Calculated properties

Within PET-MAD (a learned potential), the Mo Σ5(310) GB with C substituting for Mo at the expanded site is found to have a per-defect segregation energy of -0.892 eV and a volume expansion per unit boundary area of 0.423 angstrom.
Within PET-MAD (a learned potential), the As jump CH2 (O site) → Si⁴⁺ → O at SiO2/Si(111) (model D, around site 31, Si-O-Si = 153° and 164°) is found to have a defect formation energy relative to the atom in c-Si of 3.67 eV and a ΔE of the hop of 1.15 eV.
Within PET-MAD (a learned potential), O* on -4.9%-strained V/V/Fe(110) is found to have an O chemisorption energy at 1/4 ML of -5.99 eV, a differential O adsorption energy from 1/4 to 1/2 ML of -3.86 eV, a differential adsorption energy of oxygen on going from 1/2 to 1 monolayer of -2.28 eV and a perpendicular O vibrational frequency at 1/4 ML of 600 cm^-1.
an amorphous Ti0.50(Si,Ge)0.50 contact to Si0.5Ge0.5 with Se substituting for Si in the film (site 5 of sample 21, neighbours: 7 Ti, 1 Ge) was studied in r2SCAN (our DFT code, on VASP's structure), where its bulk-to-site segregation energy equals -2.65 eV and its shift in the Schottky barrier for electrons equals 0.115 eV.
S for Si in plane 2 (site 1, with 4 Si as neighbours) at a contact of amorphous Ti0.50Si0.50 on Si, sample 23 was studied in a tunnelling model on r2SCAN (VASP, relaxed), where its log₁₀ of contact resistivity ρc in Ω-cm² equals -9.42.
Within r2SCAN (VASP, relaxed), the B-doped a-Ti0.50(Si,Ge)0.50 contact on Si0.5Ge0.5 (wide sample 6, dopant on Ge site 6 in layer 1, coordination 1 Ti + 1 Ge + 2 Si) is found to have a bulk-to-site segregation energy of 0.213 eV, a shift in the Schottky barrier for electrons of 0.0637 eV and an excess volume introduced by the dopant of -17.2 Å³.
Within LDA (CP2K, on a learned potential's structure), the S-doped Cu Σ17(530) grain boundary (interstitial site 1 + open substitutional site) is found to have a specific grain boundary resistance of 0.8773 fΩ m².
Within HSE06 hybrid DFT, oxygen diffusion via O–Si⁴⁺–O around site 3 of amorphous SiO2 model A (Si–O–Si bond angles of 119° and 126°) is found to have a defect formation energy relative to the atom in c-Si of 4.31 eV and an E_mig of 1.40 eV.
Within PET-MAD (a learned potential), the S-decorated (11-24) grain boundary of Ru (interstitial site no. 1) is found to have a per-defect segregation energy of -1.82 eV, a grain boundary energy of 0.793 J/m² and a volume expansion per unit boundary area of 0.565 angstrom.
the Si⁰ → Si²⁺ → O hop of Ga in Si(110)/SiO2 interface model E (entry 32, d_Si-Si = 2.33 Å, θ_Si-O-Si = 138°) was studied in HSE06 hybrid DFT, where its defect formation energy relative to the atom in c-Si equals 3.18 eV, its ΔE of the hop equals -0.745 eV and its E_mig equals 0.581 eV.
atomic oxygen on the Tc monolayer supported on Ru(0001) at a strain of +4% was studied in PET-MAD (a learned potential), where its O chemisorption energy at 1/4 ML equals -4.72 eV, its differential O adsorption energy from 1/4 to 1/2 ML equals -4.43 eV, its differential adsorption energy of oxygen on going from 1/2 to 1 monolayer equals -4.09 eV and its perpendicular O vibrational frequency at 1/4 ML equals 511 cm^-1.
Within PET-MAD (a learned potential, unrelaxed), In-doped a-Ti0.50Si0.50/Si contact sample 3 (dopant on Si site 1, layer 2, coordination: 1 Ti + 4 Si) is found to have a bulk-to-site segregation energy of -0.568 eV.
oxygen on a monolayer of Al on V on Al(111) was studied in r2SCAN (our DFT code), where its O chemisorption energy at 1/4 ML equals -4.27 eV, its Δφ(θ = 1/4 ML) equals -0.19 eV and its perpendicular O vibrational frequency at 1/4 ML equals 342 cm^-1.
Within kinetic Monte Carlo on PET-MAD (a learned potential), oxygen adsorbed on Pt(111) after dosing 30 L O2 at 400 K is found to have an oxygen coverage θO of 0.60 ML.
Within r2SCAN (our DFT code, on a learned potential's structure), the (20-21) ruthenium grain boundary containing a substitutional carbon impurity at its compact site is found to have a specific grain boundary resistance of 0.7502 fΩ m².
the B-for-Si substitution at plane 4, site 1 (4-fold coordinated by Si) in a-Ti0.50Si0.50-on-Si contact sample 5 was studied in HSE06 + spin-orbit coupling, where its bulk-to-site segregation energy equals -1.14 eV and its shift in the Schottky barrier for electrons equals 0.671 eV.
Within PET-MAD (a learned potential, unrelaxed), substitutional P on Si site 6 (6 Ti, 1 Ge and 1 Si neighbors) in the amorphous Ti0.33(Si,Ge)0.67 contact layer on Si0.5Ge0.5 (sample 2) is found to have a bulk-to-site segregation energy of -0.781 eV.
Within r2SCAN (PySCF, basis: jun-cc-pV(Q+d)Z), the insertion of Al(SiH3) into H3Si-OCH3 is found to have a BE of the complex of 49.16 kJ mol⁻¹, an insertion barrier height of -42.52 kJ mol⁻¹ and an overall reaction energy of -196.48 kJ mol⁻¹.
Within r2SCAN meta-GGA, Al replacing Ge in layer 3 at an amorphous Ti0.33(Si,Ge)0.67 contact to Si0.5Ge0.5 (sample 4, site 4, nearest neighbours: 1 Ti, 1 Ge, 3 Si) is found to have an excess volume introduced by the dopant of 1.37 Å³, a residual energy following removal of the dopant impurity of 0.00049 eV and an absolute residual volume change after dopant removal of 0.13 Å³.
Within HSE06 + spin-orbit coupling, S for Ge in plane 4 (site 5, with 1 Ge and 3 Si as neighbours) at a contact of amorphous Ti0.50(Si,Ge)0.50 on Si0.5Ge0.5, wide sample 3 is found to have a bulk-to-site segregation energy of -1.54 eV and a shift in the Schottky barrier for electrons of -0.424 eV.
Within a tunnelling model on r2SCAN (VASP, unrelaxed), Al for Si in the film (site 4, with 6 Ti and 1 Si as neighbours) at a contact of amorphous Ti0.50Si0.50 on Si, sample 6 is found to have a log₁₀ of contact resistivity ρc in Ω-cm² of -8.70.
Within the mean of r2SCAN and BEEF-vdW, oxygen adsorbed on -4.4%-strained Ir(111) with a subsurface Os layer is found to have an O chemisorption energy at 1/4 ML of -1.27 eV, a differential O adsorption energy from 1/4 to 1/2 ML of -0.841 eV, a Δφ(θ = 1/4 ML) of 0.50 eV, a perpendicular O vibrational frequency at 1/4 ML of 528 cm^-1 and a surface–subsurface layer swap energy with adsorbed O of -0.14 eV/atom.
Within PET-MAD (a learned potential), Pt migration along O-Si⁴⁺-O in a-SiO2 (model F, site 46, Si-O-Si angles 125° and 122°) is found to have a defect formation energy relative to the atom in c-Si of 3.86 eV and a ΔE of the hop of 0.548 eV.
O2 on an Os monolayer on Rh(111) with 3/4 ML of preadsorbed O was studied in BEEF-vdW (Quantum ESPRESSO), where its O2 dissociation barrier equals 0.47 eV and its dissociative ΔE_ads of O2 equals -2.70 eV.
Within LDA (SIESTA, unrelaxed, basis: double-ζ polarised), the Σ5(310) boundary of molybdenum with its compressed atomic site left vacant in a cell enlarged by a factor of 2 is found to have a specific grain boundary resistance of 0.8739 fΩ m².
Within r2SCAN (CP2K, on a learned potential's structure), Si hopping along Si³⁺-Si³⁺-O at a Si(001)/SiO2 interface, model B (entry 3: Si-Si 2.26 Å, Si-O-Si 128°) with charge +2 is found to have a formation energy referenced to the atom in crystalline Si and the host in the same charge state of 3.94 eV and an E_mig of 0 eV.
Within r2SCAN (VASP, relaxed), H hopping along Si⁰-Si³⁺-O at a Si(110)/SiO2 interface, model H (entry 52: Si-Si 2.31 Å, Si-O-Si 146°) at +1.0% strain with charge +1 is found to have a formation energy referenced to the atom in crystalline Si and the host in the same charge state of -1.38 eV and a ΔE of the hop of 0.339 eV.
O/Pt(1 ML)/Ir/Pd(111) (ε = +0.5%) was studied in BEEF-vdW (Quantum ESPRESSO), where its O chemisorption energy at 1/4 ML equals -0.887 eV, its differential O adsorption energy from 1/4 to 1/2 ML equals -0.529 eV, its differential adsorption energy of oxygen on going from 1/2 to 1 monolayer equals 0.191 eV and its perpendicular O vibrational frequency at 1/4 ML equals 407 cm^-1.
Al in a void of the film (site 2, with 1 Mo and 5 Si as neighbours) at a contact of amorphous Mo0.33Si0.67 on Si, sample 3 was studied in a tunnelling model on HSE06 (VASP, unrelaxed), where its log₁₀ of contact resistivity ρc in Ω-cm² equals -8.33.
Within PET-MAD (a learned potential), C migration along Si³⁺-O-Si⁴⁺ at the Si(110)/SiO2 interface under -0.1% strain (model A, across site 6, Si-O-Si angle 131°) is found to have a defect formation energy relative to the atom in c-Si of 4.51 eV and an E_mig of 0.742 eV.
As for Ge in plane 5 (site 3, with 3 Ge and 1 Si as neighbours) at a contact of amorphous Ti0.50(Si,Ge)0.50 on Si0.5Ge0.5, sample 9 was studied in HSE06 (our DFT code, unrelaxed), where its bulk-to-site segregation energy equals -0.173 eV and its shift in the Schottky barrier for electrons equals -0.940 eV.
Within BEEF-vdW (VASP, free layers: 2, layers: 6), O/Ti(0001) is found to have an O chemisorption energy at 1/4 ML of -5.79 eV, a differential O adsorption energy from 1/4 to 1/2 ML of -5.44 eV, a Δφ(θ = 1/4 ML) of -0.11 eV and a perpendicular O vibrational frequency at 1/4 ML of 456 cm^-1.